Computed values

Calculations on the reaction (O)2ZrCl2* + H2O → (O)2ZrCl(OH)* + HCl (co-reactant's ligand exchange; following O-H* + ZrCl4 → O-ZrCl3* + HCl and then O-H* + O-ZrCl3* → (O)2ZrCl2* + HCl; the grafted Zr is bonded to two O and one OH of the surface) on a-SiO2 at a surface coverage of 4.1 OH/nm² (A_cell = 1.45 nm²) with transition-state theory on HSE06-D3(BJ)//r²SCAN+rVV10 with a ωB97M-V cluster correction (remark: r2SCAN+rVV10 missed its lab check on barriers; one patch of a glass that a learned potential made; the products lie above the transition state) yield a decadic logarithm of the rate of passage over the barrier (s⁻¹ per empty site) starting from gas at 1 Torr and 300 °C of 2.3, a decadic logarithm of the rate of passage over the barrier (s⁻¹ per empty site) starting from gas at 1 Torr and 400 °C of 2.2, a log_10 k(100 °C) for barrier crossing by the adsorbed reactant (k in s⁻¹) of -0.4, a log_10 k(200 °C) for barrier crossing by the adsorbed reactant (k in s⁻¹) of 2.1, a log_10 k(300 °C) for barrier crossing by the adsorbed reactant (k in s⁻¹) of 3.8 and a log_10 k(400 °C) for barrier crossing by the adsorbed reactant (k in s⁻¹) of 5.0.